Computed values

| crystal | space group | functional | result |
|---|---|---|---|
| Fe2GaAl | Pmmm | r²SCAN | Fe 3d orbital occupancy per atom 6.8; DOS-weighted average of E − EF over occupied Fe 3d states -2.67 eV; Ga 4s orbital occupancy per atom 1.1; DOS-weighted average of E − EF over occupied Ga 4s states -7.56 eV; Ga 4p orbital occupancy per atom 2.5; DOS-weighted average of E − EF over occupied Ga 4p states -4.26 eV |
| ZnEu2Si2O7 | P-421m | r²SCAN | Si 3p orbital occupancy per atom 0.8; DOS-weighted average of E − EF over occupied Si 3p states -8.38 eV; O 2p orbital occupancy per atom 4.9; DOS-weighted average of E − EF over occupied O 2p states -6.89 eV |
| Al2GaCa5 | I4/mcm | r²SCAN | Ga 4s orbital occupancy per atom 1.7; DOS-weighted average of E − EF over occupied Ga 4s states -5.59 eV; Ga 4p orbital occupancy per atom 3.5; DOS-weighted average of E − EF over occupied Ga 4p states -0.91 eV; Al 3p orbital occupancy per atom 3.2; DOS-weighted average of E − EF over occupied Al 3p states -1.31 eV |
| TiZrSc2O | P4/mmm | r²SCAN | O 2p orbital occupancy per atom 4.9; DOS-weighted average of E − EF over occupied O 2p states -6.52 eV |
| CrPd3Se4 | P-43m | r²SCAN | Pd 4d orbital occupancy per atom 9.1; DOS-weighted average of E − EF over occupied Pd 4d states -3.12 eV; Cr 3d orbital occupancy per atom 5.2; DOS-weighted average of E − EF over occupied Cr 3d states -2.43 eV; Se 4p orbital occupancy per atom 4.3; DOS-weighted average of E − EF over occupied Se 4p states -4.09 eV |
| CuPt5Ni2Y2 | P4/mbm | r²SCAN | Cu 3d orbital occupancy per atom 9.7; DOS-weighted average of E − EF over occupied Cu 3d states -2.40 eV |
| PtVSe4 | Cm | r²SCAN+rVV10 | Pt 5d orbital occupancy per atom 8.4; barycentre of the filled part of the Pt 5d band referenced to the valence band edge Ev -4.58 eV; V 3d orbital occupancy per atom 3.8; barycentre of the filled part of the V 3d band referenced to the valence band edge Ev -2.09 eV; Se 4p orbital occupancy per atom 4.3; barycentre of the filled part of the Se 4p band referenced to the valence band edge Ev -3.32 eV |
| Bi2CeO4Te | P4/mmm | r²SCAN+U | Ce 5d orbital occupancy per atom 1.3; DOS-weighted average of E − EF over occupied Ce 5d states -4.95 eV; Ce 4f orbital occupancy per atom 0.8; DOS-weighted average of E − EF over occupied Ce 4f states -3.08 eV; Bi 6s orbital occupancy per atom 1.8; DOS-weighted average of E − EF over occupied Bi 6s states -10.18 eV |
| PdSrSi | P213 | r²SCAN | Pd 4d orbital occupancy per atom 9.4; DOS-weighted average of E − EF over occupied Pd 4d states -3.78 eV; Si 3p orbital occupancy per atom 3.3; DOS-weighted average of E − EF over occupied Si 3p states -2.52 eV |
| ZrInCuSe3 | P21/m | r²SCAN | Se 4p orbital occupancy per atom 4.6; barycentre of the filled part of the Se 4p band referenced to the valence band edge Ev -3.40 eV |
| C4H10N2S | P21/c | r²SCAN+rVV10 | S 3p orbital occupancy per atom 4.5; barycentre of the filled part of the S 3p band referenced to the valence band edge Ev -1.23 eV |
| Zr6Ge2B | P-62m | r²SCAN | B 2p orbital occupancy per atom 2.6; DOS-weighted average of E − EF over occupied B 2p states -2.00 eV |
| HfAgTlS3 | P21/m | r²SCAN | Tl 6s orbital occupancy per atom 1.9; barycentre of the filled part of the Tl 6s band referenced to the valence band edge Ev -4.60 eV; Tl 6p orbital occupancy per atom 0.9; Ag 4d orbital occupancy per atom 9.7; barycentre of the filled part of the Ag 4d band referenced to the valence band edge Ev -4.03 eV; Hf 5d orbital occupancy per atom 2.6 |
| ScCuZn | P-62m | r²SCAN | Sc 3d orbital occupancy per atom 2.0; DOS-weighted average of E − EF over occupied Sc 3d states -1.78 eV; Cu 3d orbital occupancy per atom 9.7; DOS-weighted average of E − EF over occupied Cu 3d states -3.45 eV; Zn 3d orbital occupancy per atom 10; DOS-weighted average of E − EF over occupied Zn 3d states -7.25 eV |
| La2Pt3CuSi4 | P-4m2 | r²SCAN | La 5d orbital occupancy per atom 2.3; DOS-weighted average of E − EF over occupied La 5d states -2.86 eV; La 4f orbital occupancy per atom 0.2; DOS-weighted average of E − EF over occupied La 4f states -2.18 eV; Pt 5d orbital occupancy per atom 8.9; DOS-weighted average of E − EF over occupied Pt 5d states -4.29 eV |
| Y4As2PSe | P2/m | r²SCAN | Y 4d orbital occupancy per atom 2.0; As 4s orbital occupancy per atom 1.5; DOS-weighted average of E − EF over occupied As 4s states -11.18 eV; As 4p orbital occupancy per atom 4.0; DOS-weighted average of E − EF over occupied As 4p states -3.04 eV; P 3p orbital occupancy per atom 4.0 |
| OsCrRbO6 | P312 | r²SCAN | Rb 4p orbital occupancy per atom 6.0; barycentre of the filled part of the Rb 4p band referenced to the valence band edge Ev -9.47 eV; Cr 3d orbital occupancy per atom 4.0; barycentre of the filled part of the Cr 3d band referenced to the valence band edge Ev -2.72 eV; Os 5d orbital occupancy per atom 4.8; barycentre of the filled part of the Os 5d band referenced to the valence band edge Ev -6.46 eV |
| Pd2Sr3BaO4F4 | P4mm | r²SCAN | Ba 5p orbital occupancy per atom 5.9; DOS-weighted average of E − EF over occupied Ba 5p states -11.65 eV; Pd 4d orbital occupancy per atom 8.6; DOS-weighted average of E − EF over occupied Pd 4d states -2.56 eV; O 2p orbital occupancy per atom 5.1; DOS-weighted average of E − EF over occupied O 2p states -2.95 eV |
| CsPbRhCl6 | P312 | r²SCAN+rVV10 | Cs 5p orbital occupancy per atom 6.0; barycentre of the filled part of the Cs 5p band referenced to the valence band edge Ev -7.22 eV; Pb 6s orbital occupancy per atom 2.0; barycentre of the filled part of the Pb 6s band referenced to the valence band edge Ev -6.43 eV; Pb 6p orbital occupancy per atom 1.2; Rh 4d orbital occupancy per atom 7.6 |
| potassium manganese phosphate (KMnPO4) | P-1 | r²SCAN+U | K 3p orbital occupancy per atom 6.0; barycentre of the filled part of the K 3p band referenced to the valence band edge Ev -12.30 eV; Mn 3d orbital occupancy per atom 5.2; barycentre of the filled part of the Mn 3d band referenced to the valence band edge Ev -2.04 eV; P 3p orbital occupancy per atom 1.1; barycentre of the filled part of the P 3p band referenced to the valence band edge Ev -5.83 eV |
| CoRbBr3 | P63/mmc | r²SCAN+U+rVV10 | Rb 4p orbital occupancy per atom 6.0; barycentre of the filled part of the Rb 4p band referenced to the valence band edge Ev -9.61 eV; Co 3d orbital occupancy per atom 7.3; barycentre of the filled part of the Co 3d band referenced to the valence band edge Ev -3.39 eV; Br 4p orbital occupancy per atom 5.6; barycentre of the filled part of the Br 4p band referenced to the valence band edge Ev -1.71 eV |
| CuSc2As | P21/m | r²SCAN | Sc 3d orbital occupancy per atom 1.9; DOS-weighted average of E − EF over occupied Sc 3d states -1.83 eV; Cu 3d orbital occupancy per atom 9.6; DOS-weighted average of E − EF over occupied Cu 3d states -3.57 eV; As 4s orbital occupancy per atom 1.6; DOS-weighted average of E − EF over occupied As 4s states -11.84 eV |
| Rh2BiTe2 | P63/mmc | r²SCAN+rVV10 | Te 5s orbital occupancy per atom 1.8; DOS-weighted average of E − EF over occupied Te 5s states -11.68 eV; Te 5p orbital occupancy per atom 4.0; DOS-weighted average of E − EF over occupied Te 5p states -3.47 eV |
| AgLaBa2 | P4mm | r²SCAN | Ba 5p orbital occupancy per atom 6.0; DOS-weighted average of E − EF over occupied Ba 5p states -14.47 eV; La 5d orbital occupancy per atom 2.6; DOS-weighted average of E − EF over occupied La 5d states -1.01 eV; La 4f orbital occupancy per atom 0.1; DOS-weighted average of E − EF over occupied La 4f states -1.04 eV |